Computed values

compound  space group  theory  result  lab value
orthorhombic RbNa2B6O10Cl  P212121  HSE06 hybrid DFT  calculated least direct gap 6.82 eV; calculated band gap with spin-orbit coupling 6.82 eV  -
tetragonal LaCu2GaSi  P4/nmm  r2SCAN meta-GGA  electrons per atom (filled shells, Ga 4s) 1.2; band centre from the Fermi level (filled shells, Ga 4s) -6.29 eV; electrons per atom (filled shells, Ga 4p) 2.4; band centre from the Fermi level (filled shells, Ga 4p) -2.90 eV; electrons per atom (filled shells, Si 3p) 3.3; band centre from the Fermi level (filled shells, Si 3p) -2.84 eV  -
rhombohedral MgAg12Zn6  R-3  r2SCAN meta-GGA  mean Bader charge (Mg) 1.58 e; mean Bader charge (Ag) -0.26 e; mean Bader charge (Zn) 0.26 e  -
cubic PdBiSb  F-43m  r2SCAN+rVV10  plasma frequency 4.15 eV; rms Fermi velocity 7.54 ×10⁵ m/s; resistivity times mean free path 23.2 ×10⁻¹⁶ Ω m²  -
orthorhombic LaY2RhAl3Si2  Amm2  r2SCAN meta-GGA  reflectance (450 nm) 51 %; reflectance (550 nm) 51 %; reflectance (633 nm) 51 %; reflectance (650 nm) 51 %  -
rhombohedral KCrF6  R-3  r2SCAN+U  electron mass (in the ab plane) 12 m_e; electron mass (along c) 16 m_e  -
Mg3RhPt2In3  P-62m  r2SCAN meta-GGA  colour CIELAB (L*) 84; colour CIELAB (a*) 3; colour CIELAB (b*) 4; colour CIELAB (C*) 5  -
Nb2CuGa  P4/mmm  r2SCAN meta-GGA  permittivity at 633 nm (ε1) 1.0; permittivity at 633 nm (ε2) 20  -
monoclinic Pt6Cu5In  P2/m  r2SCAN meta-GGA  mean Bader charge (Pt) -0.49 e; mean Bader charge (Cu) 0.39 e; mean Bader charge (In) 1.02 e  -
orthorhombic CdPtSn2O6  Cmmm  HSE06 hybrid DFT  calculated least direct gap 1.47 eV; calculated band gap with spin-orbit coupling 0.11 eV; calculated least direct gap with spin-orbit coupling 1.17 eV  -
trigonal HfCrAs2  P-3m1  r2SCAN meta-GGA  mean Bader basin volume (Hf) 14.2 Å³; mean Bader basin volume (Cr) 11.2 Å³; mean Bader basin volume (As) 24.2 Å³  -
monoclinic RbMnPaN3  P21/m  r2SCAN meta-GGA  energy above hull 28 meV/atom; cohesive energy 5.19 eV/atom; density 5.87 g/cm³; formation energy with spin-orbit coupling -1.087 eV/atom  -
orthorhombic Ba4InGe3  Pmm2  r2SCAN meta-GGA  mean Bader charge (Ba) 1.15 e; mean Bader charge (In) -0.86 e; mean Bader charge (Ge) -1.25 e  -
rhombohedral Y3MnCo8  R3m  r2SCAN meta-GGA  volume 14.7 Å³/atom  -
orthorhombic K2SbCl3F2  P212121  r2SCAN+SOC  r2SCAN gap with the coupling 4.43 eV  K2SbCl3F2 (phase not stated): optical gap = 4.01 eV
triclinic Co5Ni4Rh  P1  r2SCAN meta-GGA  states at the Fermi level per eV per atom of its element (Co 3d) 0.90; states at the Fermi level per eV per atom of its element (Ni 3d) 0.81; states at the Fermi level per eV per atom of its element (Rh 4d) 0.59  -